* AgZn₄In intermetallic in F4̄3m, No. 216, Cd substituting for Zn (CdZn), site fraction 1/16: DFT (PBEsol) (remark: doubtful) energy of substitution 0.11 eV
* Ti₂CoCu₃Al₂ intermetallic in Pm, No. 6, Zn substituting for Al (ZnAl) (5-fold site), site fraction 1/8: DFT (PBEsol) energy of substitution 0.58 eV
* CuAu-type IrNb, Sb substituting for Ir (SbIr), site fraction 1/16: r²SCAN+SOC (remark: doubtful: it includes the strain energy of another functional's geometry) energy of substitution 0.65 eV
* Ca₄PdAg intermetallic in P4/mcc, No. 124, Ni substituting for Pd (NiPd), site fraction 1/4: AM05 (remark: doubtful: it includes the strain energy of another functional's geometry) energy of substitution 1.65 eV
* YScAl₄ intermetallic in F4̄3m, No. 216, Mg substituting for Sc (MgSc), site fraction 1/8: DFT (PBEsol) energy of substitution 1.40 eV
* Zn3V2O8 in Cmce, Re substituting for V, 1 in 4: hybrid DFT (HSE06) (remark: doubtful: it includes the strain energy of another functional's geometry) energy of substitution 4.98 eV
* strontium lanthanum titanium oxide (SrLa₃Ti₄O₁₂) in Pmm2, No. 25, Cl substituting for O (ClO) (site 2 of 6), site fraction 1/24: DFT (r2SCAN) energy of substitution 5.21 eV
* Mn2CoNi5 in P4/mmm, Mo substituting for Mn (next to 12 Ni), 1 in 8: DFT (PBEsol) energy of substitution -0.12 eV
* Mg₅Sc₆Al intermetallic in Cmmm, No. 65, Ag substituting for Mg (AgMg) (next to 6 Mg and 8 Sc), site fraction 1/15: r²SCAN+D3(BJ) energy of substitution -0.31 eV
* TaAu4 in I4/mmm, Ti substituting for Ta, 1 in 5: r²SCAN+D3(BJ) energy of substitution -0.75 eV
* eulytine (bismuth orthosilicate), Ir substituting for Si (IrSi), site fraction 1/6: hybrid DFT (HSE06) (remark: doubtful: it includes the strain energy of another functional's geometry) energy of substitution 9.56 eV
* MgCuO2 in Cmme, Li substituting for Cu, 1 in 8: hybrid DFT (HSE06) (remark: doubtful: the cells may differ in a second way, such as a distortion that only some of them made, so their differences needn't come from the stated change) energy of substitution -2.97 eV
* InGa4Al3N8 in Cm, Mg substituting for Al (site 3 of 3), 1 in 9: DFT (r2SCAN) energy of substitution 3.17 eV
* Cu2NiAsS4 in I-42m, Zn substituting for Cu, 1 in 8: r²SCAN+rVV10 energy of substitution -0.64 eV
* AlVO4 in P2/c, Ge substituting for Al, 1 in 4: hybrid DFT (HSE06) energy of substitution 3.27 eV
* B20 NiSi in P213, Ti substituting for Si, 1 in 16: hybrid DFT (HSE06) (remark: doubtful: it includes the strain energy of another functional's geometry) energy of substitution -0.83 eV
* PtCaSiGe₂ in I4mm, No. 107, Sc substituting for Ca (ScCa), site fraction 1/5: hybrid DFT (HSE06) energy of substitution 0.62 eV
* CoPtO₂ delafossite, Mn substituting for Pt (MnPt), site fraction 1/7: DFT (r2SCAN) energy of substitution -1.77 eV
* In3Ga5N8 in Cm, Ge substituting for In (site 2 of 3), 1 in 6: DFT (r2SCAN) energy of substitution 0.67 eV
* ordered Mg₀.₃₇₅Zn₀.₆₂₅S in P3m1, No. 156, N substituting for S (NS) (site 5 of 8), site fraction 1/24: MACE-MPA-0+D3(BJ) (machine-learned potential) energy of substitution 2.43 eV
* magnesium mercury telluride (MgHg₆Te₇) in Cm, No. 8, As substituting for Te (AsTe) (site 7 of 7), site fraction 1/21: vdW-DF3-opt1 energy of substitution 0.82 eV
* GaInNAs in Cm, No. 8, P substituting for N (PN) (next to 1 Ga and 3 In), site fraction 1/8: DFT (LDA) (remark: doubtful: it includes the strain energy of another functional's geometry) energy of substitution 0.10 eV
* ordered Si₀.₅Ge₀.₅ in Pmm2, No. 25, Co substituting for Si (CoSi) (site 3 of 5), site fraction 1/16: MACE-MPA-0 (machine-learned potential) energy of substitution 1.31 eV
* TiAl3-type Pd₃Ta, Pb substituting for Ta (PbTa), site fraction 1/9: PET-OMat-S (machine-learned potential) energy of substitution 0.94 eV
* TaNbCo3Cu in R3m, Hf substituting for Ta, 1 in 4: PET-OMat-S (machine-learned potential) energy of substitution -0.55 eV
* vanadium niobium molybdenum sulfide (V₂NbMoS₈) in Imm2, No. 44, Hf substituting for vanadium (Hf_V), site fraction 1/4: HSE06+D3(BJ) (remark: doubtful: it includes the strain energy of another functional's geometry) energy of substitution -1.12 eV
* CdI2-type palladium ditelluride, Hf substituting for Pd (HfPd), site fraction 1/9: PET-OMAD-S (machine-learned potential) energy of substitution -0.03 eV
* Cr3Si-type trimolybdenum silicide, Li substituting for Si (LiSi), site fraction 1/8: DFT (PBEsol) (remark: doubtful) energy of substitution 2.15 eV
* cesium rubidium gallium fluoride (Cs₂RbGaF₆) in Fm3̄m, No. 225, Se substituting for F (SeF), site fraction 1/18: DFT (r2SCAN) energy of substitution 5.87 eV
* Zn₃CdS₃Te in P3m1, No. 156, In substituting for Cd (InCd) (next to 1 S and 3 Te), site fraction 1/6: TM (remark: doubtful: it includes the strain energy of another functional's geometry) energy of substitution 0.80 eV
* titanium iron nitride (Ti₃FeN) in Cmcm, No. 63, P substituting for N (PN), site fraction 1/6: DFT (PBEsol) energy of substitution 3.00 eV
* In₃CuAu₂Y₂Ca in Cm, No. 8, Pt substituting for Au (PtAu), site fraction 1/6: DFT (LDA) (remark: doubtful: it includes the strain energy of another functional's geometry) energy of substitution -0.56 eV